[PBEsol ΔSCF on r2SCAN+rVV10 geometries] (101) surface of α-cristobalite SiO2 with a single-silanol density of 4.9 nm⁻², F atom (in F5W; bonded to W; accepting an H bond from O; one of 5 alike) of the adsorbed product of the step O-H* + WF6 → O-WF5* + HF, surface coverage 0.61 nm⁻² (remark: its lab check passed, but had no case like this; the product may have lower forms; less sure, as electrons probably drifted into a level that the hole pulls down): F 1s binding energy (referenced to the vacuum level of the adsorbate-free surface, calibrated to one measured line) = 692.07 eV
[r2SCAN ΔSCF on r2SCAN+rVV10 geometries] amorphous HfO2 bearing 6.7 OH groups per square nanometer, F atom (bonded to 2 Hf of the surface) of reacted XeF2 (split into Xe (with no bond to the surface) and 2 × F (on Hf)), surface coverage 0.84 nm⁻² (remark: its lab check passed, but had no case like this; one small patch, and a learned potential made the glass; other products may be lower): F 1s binding energy (referenced to the vacuum level of the adsorbate-free surface, calibrated to one measured line) = 688.97 eV
[PBEsol ΔSCF on r2SCAN+rVV10 geometries] (100)-oriented Si0.5Ge0.5 in the 2×1 dimer reconstruction with one chemisorbed H at every dimer atom, F atom (in F2N; bonded to N; one of 2 alike) of reacted NF3 (split into F2N (on Ge) and F (on Si)), surface coverage 0.82 nm⁻² (remark: one random arrangement of the alloy; other products may be lower; less sure, as electrons probably drifted into a level that the hole pulls down): F 1s binding energy (referenced to the vacuum level of the adsorbate-free surface, calibrated to one measured line) = 690.47 eV
[r2SCAN ΔSCF on r2SCAN+rVV10 geometries] fluorinated rutile TiO2(110) surface (5.2 terminal F/nm², 5.2 bridging F/nm²), surface F atom (bonded to Ti; level with the surface's top heavy atom; one of 6 alike) (remark: its lab check passed, but had no case like this; one of several forms of this termination; the surface is metastable, as it has a lower form): binding energy Eb of the fluorine 1s level with respect to the vacuum level on a scale anchored to one measured peak = 690.75 eV
[r2SCAN ΔSCF on r2SCAN+rVV10 geometries] bare monoclinic ZrO2(-111), F atom (in C4F4; bonded to C; F-C 1.30 Å) of reacted hexafluorobutadiene (split into C4F4 (on O and Zr) and 2 × F (on Zr)), coverage 0.75 per nm² (remark: its lab check passed, but had no case like this; other products may be lower): F 1s binding energy (referenced to the vacuum level of the adsorbate-free surface, calibrated to one measured line) = 693.32 eV
[HSE06 ΔSCF] amorphous HfO2 on amorphous SiO2, added F atom (bonded to 1 Si at 1.63 Å and 1 Hf at 2.33 Å with an angle of 125°; 0.1 Å into the amorphous HfO2 from the interface) at an O vacancy with added F (charge +1; 0.1 Å into the amorphous HfO2 from the interface) in a stack (remark: atoms' shifts narrowly missed their lab check; one small model of the interface): ECL(F 1s) − E_VBM(a-HfO2) on a binding-energy scale calibrated to one measured line = 685.33 eV
[RPBE ΔSCF on r2SCAN+rVV10 geometries] gaseous hexafluorobutadiene (C4F6), F atom (bonded to C; F-C 1.31 Å; one of 4 alike), gas phase, single molecule: binding energy Eb of the fluorine 1s level with respect to the vacuum level on a scale anchored to one measured peak = 694.55 eV, ΔBE(F 1s) vs. F bonded to H in HF(g) = 0.24 eV
[r2SCAN ΔSCF on r2SCAN+rVV10 geometries] amorphous Al2O3 bearing 7.2 OH groups per square nanometer, F atom (in C2F3O2; bonded to C; one of 3 alike) of reacted CF3COOH (split into C2F3O2 (on Al) and H (on O)), surface coverage 0.90 nm⁻² (remark: its lab check passed, but had no case like this; one small patch, and a learned potential made the glass; the surface is metastable, as it has a lower form; other products may be lower): F 1s binding energy (referenced to the vacuum level of the adsorbate-free surface, calibrated to one measured line) = 693.52 eV